trigonal PbMgZnSe$_3$ (P3m1) / PBEsol / volume per atom: 28.2 Å3/atom
trigonal Nb$_3$Mn$_5$Co$_3$Zn (P3m1) / PBEsol / volume per atom: 12.2 Å3/atom
Mg2Pt9Ni (P4/mmm) / r2SCAN / volume per atom: 14.8 Å3/atom
monoclinic Ga$_2$Sc$_3$N$_5$ (C2/m), +1% (010) biaxial strain / r2SCAN / volume per atom: 10.9 Å3/atom
trigonal Cu$_7$Si$_2$ (P$\bar{3}$m1), at p = 3 GPa / MACE-MPA-0 (machine-learned potential) / volume per atom: 11.8 Å3/atom
trigonal CdHgZn$_4$Te$_6$ (P3m1) / MACE-MPA-0+D3(BJ) (machine-learned potential) / volume per atom: 30.8 Å3/atom
orthorhombic TiWMoCo (Imm2) / PET-OMat-S (machine-learned potential) / volume per atom: 14.8 Å3/atom
monoclinic NiPd$_7$B$_4$ (Cm), -2.4% [001] uniaxial strain / PBEsol / volume per atom: 12.0 Å3/atom
tetragonal Ti$_3$Co$_2$Cu$_2$ (I4/mmm), at p = 12 GPa / PBEsol / volume per atom: 12.1 Å3/atom
monoclinic HfZrTiRuN$_4$ (P2/m), +1.5% (001) biaxial strain / PET-OMAD-S (machine-learned potential) / volume per atom: 10.6 Å3/atom
tetragonal La$_2$NiGa$_{10}$ (I4/mmm) / MACE-MPA-0 (machine-learned potential) / volume per atom: 19.5 Å3/atom
tetragonal BaRu$_2$AsP (I4mm) / r2SCAN / volume per atom: 20.7 Å3/atom